Computed values

AM05 predicts that Cu7 Ni1 Zn4 (space group P-1, #2) has an average DOS within approximately ±0.4 eV of the Fermi level of 0.336 states/eV per atom.
GGA-PBEsol gives the As2 Ir1 La1 (11-20) surface (space group R-3m, #166) (6.1 Å slab) an average DOS within approximately ±0.2 eV of the Fermi level of 0.651 states/eV per atom.
r²SCAN gives a neutral vacancy on the Si sublattice (V(Si)) (site 1 of 8) in Hf1 Ni2 Si8 Ti1 (space group P1, #1) (36-atom supercell, referenced to the pure elements) (remark: doubtful: a label or description may not fit the structure that was computed) a formation enthalpy of 0.57 eV.
HSE12s+SOC predicts that In5 Nb2 (space group P4/mbm, #127) has a computed band gap E_g of 0.00 eV.
SOGGA predicts that Ag2 Nb1 Pd9 (space group P4/mmm, #123) has an average DOS within approximately ±0.4 eV of the Fermi level of 0.834 states/eV per atom.
r²SCAN predicts that Ir replacing In (Ir(In)) in thortveitite-type In2Ge2O7 (space group C2/m, #12) (1 out of 6) has an a-axis length of 6.670 Å, a b-axis length of 8.784 Å, a unit cell dimension c of 4.897 Å, an average distance from the dopant site to its 6 nearest neighbors of 2.063 Å and an atomic volume change ΔΩ/Ω_0 of -1.727 %.
MACE-MPA-0 (machine-learned potential) gives Fe substituting for Ni in NiAgCu2Al6 (space group P3m1) (1 in 4) a ΔE_sub of 0.46 eV.
GGA-PBEsol predicts that the Ba1 Bi2 Mg1 (100) surface (space group P4/nmm, #129) (9.3 Å slab) has a γ_surf of 0.56 J/m2.
r²SCAN predicts that a neutral Ag vacancy in CaAg4P2 (space group P42/mnm) (28-atom cell, from the pure elements) has a formation enthalpy of 0.34 eV.
HSE06 predicts that the Ag1 Cu2 (11-20) surface (space group P-3m1, #164) (5.4 Å slab) (remark: doubtful: it includes the strain energy of another functional's geometry) has a γ_surf of 1.13 J/m2.
HSE06 predicts that a neutral vacancy on the O sublattice (V(O)) in LiH3N3C3O3Cl (space group R3m, #160) (periodic cell with 28 atoms) has a mean radial shift ⟨Δr⟩ of the defect's first neighbours (negative if inward) of -0.178 Å and a maximum host-atom displacement of 0.179 Å.
PET-OMAD-S (machine-learned potential) gives Ba3 Hg2 P4 (space group C2/m, #12) an incompressibility of 46 GPa.
r2SCAN+D3(BJ)-ATM predicts that P substituting for S (site 1 of 7) in Mg2Zn6S7Se (space group Pm) (1 in 14) (remark: doubtful) has a total magnetic moment per cell of 0.333 μB and a highest spin moment of any atom of 0.136 μB.
mBEEF predicts that Ru replacing Si (Ru(Si)) in Mg2 O4 Si1 (space group Cmc21, #36) (1 out of 6) has a total magnetic moment per cell of 1.999 μB.
HSEsol predicts that a (100)-oriented film of In1 Pt2 Ti2 (~7 Å thick, indexed on the ordered crystal's axes, outermost Pt replaced by Cu) has a computed band gap E_g of 0.00 eV.
r²SCAN predicts that Al3 Ga1 O12 Y4 (space group P-1, #2) (remark: doubtful) has an average electron effective mass of 1.67 mₑ.
GGA-PBEsol predicts that a (110) film of SrCa4Mg (about 8 Å thick (on the ordered crystal's own axes)) has a work function φ of 2.83 eV.
WC gives Al3 Ga1 P2 Sb2 (space group Cm, #8) a computed band gap E_g of 0.39 eV.
AM05 gives the Ba1 O3 Sn1 (11-20) surface (space group R-3, #148) (8.5 Å slab) (remark: doubtful: it includes the strain energy of another functional's geometry) a γ_surf of 0.73 J/m2.
BEEF-vdW gives Be replacing Ge (Be(Ge)) in Ge3 Hf5 (space group P63/mcm, #193) (1 out of 12) (remark: doubtful: it includes the strain energy of another functional's geometry) a ΔE_sub of 1.41 eV.
r2SCAN+D3(BJ) gives a neutral Ga-on-As antisite (site 1 of 6) in Ga6AlAs6Sb (space group R3m) (42-atom cell, from the pure elements) (remark: doubtful) a formation enthalpy of 1.99 eV.
r²SCAN predicts that the Bi1 Fr1 Na2 (010) surface (space group Pmmn, #59) (7.6 Å slab) has a z_max − z_min of the slab's atomic positions of 6.776 Å and a minimum nearest-neighbour distance of 3.172 Å.
HSE06 predicts that a neutral vacancy on the Al sublattice (V(Al)) (14-fold site) in Al6 Co1 Cu3 Ni2 (space group Cmmm, #65) (24-atom supercell, referenced to the pure elements) (remark: doubtful: it includes the strain energy of another functional's geometry) has a formation enthalpy of 2.09 eV.
v2-sregTM gives the (110) surface of Zr4CN (space group I41md) (10.8 Å film) a computed band gap E_g of 0.00 eV.